Computed values

DFT (LDA) predicts that tetragonal ordered Ge0.5Si0.5C (space group P-4m2) (-2.25% biaxial strain in the (001) plane) has an electron effective mass of 0.31 electron masses.

DFT (r2SCAN) gives tetragonal ordered Na0.5Li0.5H (space group P4/mmm) (-1% biaxial strain in the (001) plane) (remark: doubtful) an electron effective mass of 0.48 electron masses.

DFT (LDA) predicts that InAlN2 (space group P-6m2) has an electron effective mass of 0.15 electron masses.

DFT-PBEsol gives tetragonal Ag3I2Na3O2 (space group P-4m2) (+2% biaxial strain in the (001) plane) an electron effective mass of 0.23 electron masses.